Simulation summary

intermediate in the gas-phase exchange of ligands between WH(O)F₃ and BH₃ to give WH₂(O)F₂ and BH₂F, singlet state, after bond formation but before bond cleavage
functional: ωB97M-V//ωB97X-D3(BJ) (ωB97X-V for some structures)
remark: not checked against measurements
enthalpy at 298 K relative to the separated reactants: -54.9 kJ/mol

OH-functionalized amorphous SiO₂ (4.1 groups/nm²), reaction O-H* + O-B(OiPr)2* → (O)2B(OiPr)* + iPrOH (later ligand exchange; following O-H* + B(OiPr)3 → O-B(OiPr)2* + iPrOH; the grafted B is bonded to one O of the surface), in-plane supercell area of 1.45 nm²
functional: r2SCAN+rVV10
remark: one patch of a glass that a learned potential made
H-O distance at the transition state (a bond that the reaction forms): 1.17 Å
B-O distance at the transition state (a bond that the reaction forms): 1.65 Å
O-H distance at the transition state (a bond that the reaction breaks): 1.25 Å
B-O distance at the transition state (a bond that the reaction breaks): 1.52 Å
lower bound on the transition state's imaginary frequency: 829 cm-1